Calculated properties

When RbAgAsCl$_6$ (C2, monoclinic) (at the lattice parameters of KAgAsCl$_6$) is calculated with r²SCAN (remark: without LO-TO splitting), the highest optical phonon frequency at Γ is 302 cm^-1. We ran HSE on SrNi$_2$Si$_2$N (I4/mmm, tetragonal) and found that its elastic constant C$_{33}$ is 305.5 GPa, its elastic constant C$_{44}$ is 67.26 GPa, its Poisson's ratio (Voigt–Reuss–Hill average) is 0.300, its longitudinal wave speed c$_L$ in a polycrystal is 6.390 km s⁻¹, its polycrystalline transverse sound velocity is 3.413 km s⁻¹ and its Debye temperature (elastic) is 467.3 K.